{"formula": "rhombohedral Gd₂(SO₄)₃", "sg": "R3̄c", "xc": "r²SCAN", "spin splitting between the valence band edges [eV]": 0.02, "onset of opposite-spin states above the bottom of the conduction band [eV]": 1.53}
{"formula": "YVSbO6", "sg": "Cc", "xc": "r²SCAN+U", "spin splitting between the valence band edges [eV]": 1.41, "onset of opposite-spin states above the bottom of the conduction band [eV]": 0.66}
{"formula": "monoclinic Li₂MnCl₆", "sg": "P2₁/c", "xc": "r²SCAN+U", "spin splitting between the valence band edges [eV]": 0.01, "onset of opposite-spin states above the bottom of the conduction band [eV]": 1.80}
{"formula": "monoclinic K₃UI₂Br₆", "sg": "C2/m", "xc": "r²SCAN+U", "spin splitting between the valence band edges [eV]": 0.01, "onset of opposite-spin states above the bottom of the conduction band [eV]": 0.74}
{"formula": "trigonal K₃SrNp₂O₉", "sg": "P3m1", "xc": "r²SCAN+U", "spin splitting between the valence band edges [eV]": 0.01, "onset of opposite-spin states above the bottom of the conduction band [eV]": 0.06}
{"formula": "cubic Ra₂GdPaO₆", "sg": "Fm3̄m", "xc": "r²SCAN", "spin splitting between the valence band edges [eV]": 0.33, "onset of opposite-spin states above the bottom of the conduction band [eV]": 0.00}
{"formula": "Ra2AmNbO6", "sg": "Fm-3m", "xc": "r²SCAN", "spin splitting between the valence band edges [eV]": 2.52, "onset of opposite-spin states above the bottom of the conduction band [eV]": 0.83}
{"formula": "monoclinic CuCr₂O₅", "sg": "C2/c", "xc": "r²SCAN+U", "spin splitting between the valence band edges [eV]": 0.56, "onset of opposite-spin states above the bottom of the conduction band [eV]": 2.22}
{"formula": "triclinic K₂Na(O₂)₄", "sg": "P1̄", "xc": "r²SCAN", "spin splitting between the valence band edges [eV]": 0.60, "onset of opposite-spin states above the bottom of the conduction band [eV]": 4.20}
{"formula": "triclinic Li₆Rh₂O₇", "sg": "P1̄", "xc": "r²SCAN", "spin splitting between the valence band edges [eV]": 0.25, "onset of opposite-spin states above the bottom of the conduction band [eV]": 1.44}
{"formula": "triclinic Cu₆OF₁₁", "sg": "P1", "xc": "r²SCAN", "spin splitting between the valence band edges [eV]": 0.08, "onset of opposite-spin states above the bottom of the conduction band [eV]": 0.68}
{"formula": "Ac3MnGa2O9", "sg": "C2/m", "xc": "r²SCAN+U", "spin splitting between the valence band edges [eV]": 1.83, "onset of opposite-spin states above the bottom of the conduction band [eV]": 1.97}
{"formula": "tetragonal (NH₄)₃KCu₂Cl₈·4H₂O", "sg": "P4̄", "xc": "r²SCAN+U+rVV10", "spin splitting between the valence band edges [eV]": 0.36, "onset of opposite-spin states above the bottom of the conduction band [eV]": 3.16}
{"formula": "triclinic C₂₈H₂₆N₄NiO₁₀", "sg": "P1̄", "xc": "r²SCAN+rVV10", "spin splitting between the valence band edges [eV]": 0.53, "onset of opposite-spin states above the bottom of the conduction band [eV]": 0.01}
{"formula": "triclinic C₁₂H₁₂Cl₄N₂O₂Pu", "sg": "P1̄", "xc": "r²SCAN+rVV10", "spin splitting between the valence band edges [eV]": 0.14, "onset of opposite-spin states above the bottom of the conduction band [eV]": 0.30}
{"formula": "orthorhombic Rb₅GdO₄", "sg": "Pmmn", "xc": "r²SCAN+rVV10", "spin splitting between the valence band edges [eV]": 0.02, "onset of opposite-spin states above the bottom of the conduction band [eV]": 0.03}
{"formula": "LiCeSn2Br8", "sg": "P2/m", "xc": "r²SCAN+U", "spin splitting between the valence band edges [eV]": 0.08, "onset of opposite-spin states above the bottom of the conduction band [eV]": 0.81}
{"formula": "trigonal TlMgUCl₆", "sg": "P3̄1c", "xc": "r²SCAN+U", "spin splitting between the valence band edges [eV]": 2.40, "onset of opposite-spin states above the bottom of the conduction band [eV]": 0.28}
{"formula": "hexagonal Ba₅Mn₃O₁₂F", "sg": "P6₃/m", "xc": "r²SCAN+U", "spin splitting between the valence band edges [eV]": 0.03, "onset of opposite-spin states above the bottom of the conduction band [eV]": 0.06}
{"formula": "triclinic MnCr₃(PO₄)₆", "sg": "P1", "xc": "r²SCAN+U", "spin splitting between the valence band edges [eV]": 0.37, "onset of opposite-spin states above the bottom of the conduction band [eV]": 1.85}
{"formula": "orthorhombic Cs₂CeInCl₆", "sg": "Pmmn", "xc": "r²SCAN+U", "spin splitting between the valence band edges [eV]": 0.62, "onset of opposite-spin states above the bottom of the conduction band [eV]": 0.84}
{"formula": "triclinic Cu₂Mn₃Cr(PO₄)₆", "sg": "P1", "xc": "r²SCAN+U", "spin splitting between the valence band edges [eV]": 0.14, "onset of opposite-spin states above the bottom of the conduction band [eV]": 0.40}
{"formula": "monoclinic Cs₂Sr₂PuO₆", "sg": "C2/m", "xc": "r²SCAN+U", "spin splitting between the valence band edges [eV]": 0.96, "onset of opposite-spin states above the bottom of the conduction band [eV]": 0.74}
{"formula": "C8H12CuN18O6", "sg": "P-1", "xc": "r²SCAN+rVV10", "spin splitting between the valence band edges [eV]": 0.25, "onset of opposite-spin states above the bottom of the conduction band [eV]": 1.98}